## Ac2RaTe3S3 (No. 11)
r2SCAN+rVV10 results
minimum plasma energy over polarizations: 0.11 eV
fraction of incident solar radiation absorbed by a flat surface: 42 %
plasmonic quality factor −ε1/ε2 at 1064 nm: 6.71
R(1064 nm): 71 %
T_vis (daylight, 10 nm thick film): 89 %
difference in reflectivity between polarization directions at a wavelength of 1064 nm: 75 points

## SbI3 (No. 71)
rev-vdW-DF2 results
net magnetic moment μ: 0.00 Bohr magnetons per atom